iridium silicide Ir3Si5 (space group No. 14), (10-1) slab, terminated by 4 Si, with Ir beneath by DFT (r2SCAN) => workfunction 4.80 eV